Computed values

Compound & Symmetry & Method & Result \\
\hline
Ni2GaSe3 & Cc & r²SCAN & mean net atomic charge of Ni from Bader analysis 0.52 e; mean net atomic charge of Ga from Bader analysis 1.03 e; mean net atomic charge of Se from Bader analysis -0.69 e \\
tetragonal ScTaCoRu & P4mm & r²SCAN & mean net atomic charge of Sc from Bader analysis 1.50 e; mean net atomic charge of Ta from Bader analysis 1.12 e; mean net atomic charge of Co from Bader analysis -1.11 e; mean net atomic charge of Ru from Bader analysis -1.51 e \\
cubic MnZr4S8 & F-43m & r²SCAN & mean net atomic charge of Mn from Bader analysis 1.27 e; mean net atomic charge of Zr from Bader analysis 2.08 e; mean net atomic charge of S from Bader analysis -1.20 e \\
rhombohedral Na4SrSi3O9 & R32 & r²SCAN & mean net atomic charge of Na from Bader analysis 0.89 e; mean net atomic charge of Sr from Bader analysis 1.64 e; mean net atomic charge of Si from Bader analysis 3.31 e; mean net atomic charge of O from Bader analysis -1.68 e \\
orthorhombic Ti4V3Ni5 & Amm2 & r²SCAN & mean net atomic charge of Ti from Bader analysis 1.21 e; mean net atomic charge of V from Bader analysis 0.27 e; mean net atomic charge of Ni from Bader analysis -1.13 e \\
Ti3PdZn2 & Pmmm & r²SCAN & mean net atomic charge of Ti from Bader analysis 1.09 e; mean net atomic charge of Pd from Bader analysis -1.42 e; mean net atomic charge of Zn from Bader analysis -0.92 e \\
monoclinic ZrH2I2Br2 & C2/m & r2SCAN+rVV10 & mean net atomic charge of Zr from Bader analysis 2.12 e; mean net atomic charge of H from Bader analysis -0.01 e; mean net atomic charge of I from Bader analysis -0.49 e; mean net atomic charge of Br from Bader analysis -0.56 e \\
triclinic Rb2SnSe2S & P-1 & r2SCAN+rVV10 & mean net atomic charge of Rb from Bader analysis 0.82 e; mean net atomic charge of Sn from Bader analysis 1.38 e; mean net atomic charge of Se from Bader analysis -1.00 e; mean net atomic charge of S from Bader analysis -1.01 e \\
orthorhombic NiPd5Au6 & Immm & r²SCAN & mean net atomic charge of Ni from Bader analysis 0.49 e; mean net atomic charge of Pd from Bader analysis 0.04 e; mean net atomic charge of Au from Bader analysis -0.11 e \\
triclinic Ba2ZnSc(BO3)3 & P-1 & r²SCAN & mean net atomic charge of Ba from Bader analysis 1.65 e; mean net atomic charge of Zn from Bader analysis 1.33 e; mean net atomic charge of Sc from Bader analysis 2.15 e; mean net atomic charge of B from Bader analysis 2.40 e; mean net atomic charge of O from Bader analysis -1.55 e \\
triclinic C14H26Cl4Hg2N2O4P2S2 & P-1 & r2SCAN+rVV10 & mean net atomic charge of S from Bader analysis -0.78 e; mean net atomic charge of Cl from Bader analysis -0.58 e \\
Sr3Fe2O7 & I4/mmm & r2SCAN+U & mean net atomic charge of Sr from Bader analysis 1.61 e; mean net atomic charge of Fe from Bader analysis 1.95 e; mean net atomic charge of O from Bader analysis -1.25 e \\
NZP-type calcium zirconium phosphate & - & r²SCAN & mean net atomic charge of Ca from Bader analysis 1.71 e; mean net atomic charge of Zr from Bader analysis 2.82 e; mean net atomic charge of P from Bader analysis 3.92 e; mean net atomic charge of O from Bader analysis -1.52 e \\
monoclinic La3RuI3 & P21/m & r2SCAN+rVV10 & mean net atomic charge of La from Bader analysis 1.39 e; mean net atomic charge of Ru from Bader analysis -2.00 e; mean net atomic charge of I from Bader analysis -0.72 e \\
orthorhombic ZrPdGa & Pnma & r²SCAN & mean net atomic charge of Zr from Bader analysis 1.63 e; mean net atomic charge of Pd from Bader analysis -1.51 e; mean net atomic charge of Ga from Bader analysis -0.12 e \\
triclinic C22H24Cl4Cu2N6S2 & P-1 & r2SCAN+rVV10 & mean net atomic charge of N from Bader analysis -1.32 e; mean net atomic charge of H from Bader analysis 0.11 e; mean net atomic charge of Cu from Bader analysis 1.02 e; mean net atomic charge of C from Bader analysis 0.26 e; mean net atomic charge of S from Bader analysis 0.05 e; mean net atomic charge of Cl from Bader analysis -0.65 e \\
tetragonal ordered Ba0.25Ca0.75Au & P4/mmm & r²SCAN & mean net atomic charge of Ba from Bader analysis 1.17 e; mean net atomic charge of Ca from Bader analysis 1.39 e; mean net atomic charge of Au from Bader analysis -1.34 e \\
monoclinic Na2TlGa3I6 & C2/m & r2SCAN+rVV10 & mean net atomic charge of Na from Bader analysis 0.87 e; mean net atomic charge of Tl from Bader analysis 0.56 e; mean net atomic charge of Ga from Bader analysis 0.57 e; mean net atomic charge of I from Bader analysis -0.67 e \\
cubic KBaGdWO6 & F-43m & r²SCAN & mean net atomic charge of K from Bader analysis 0.85 e; mean net atomic charge of Ba from Bader analysis 1.61 e; mean net atomic charge of Gd from Bader analysis 2.15 e; mean net atomic charge of W from Bader analysis 3.16 e; mean net atomic charge of O from Bader analysis -1.30 e \\
cubic ZnRh2Te4 & Fd-3m & r2SCAN+rVV10 & mean net atomic charge of Zn from Bader analysis 0.53 e; mean net atomic charge of Rh from Bader analysis -0.08 e; mean net atomic charge of Te from Bader analysis -0.09 e \\
TeBrO3F5 & P21/c & r2SCAN+rVV10 & mean net atomic charge of Te from Bader analysis 3.78 e; mean net atomic charge of Br from Bader analysis 2.11 e; mean net atomic charge of O from Bader analysis -0.87 e; mean net atomic charge of F from Bader analysis -0.65 e \\
BaLa4Se5 & C2/m & r2SCAN+rVV10 & mean net atomic charge of Ba from Bader analysis 1.27 e; mean net atomic charge of La from Bader analysis 1.57 e; mean net atomic charge of Se from Bader analysis -1.51 e \\
triclinic Na4HfO4 & P-1 & r²SCAN & mean net atomic charge of Na from Bader analysis 0.86 e; mean net atomic charge of Hf from Bader analysis 2.42 e; mean net atomic charge of O from Bader analysis -1.47 e \\
Nb2Pd9Te & P4/mmm & r²SCAN & mean net atomic charge of Nb from Bader analysis 1.52 e; mean net atomic charge of Pd from Bader analysis -0.34 e; mean net atomic charge of Te from Bader analysis 0.01 e \\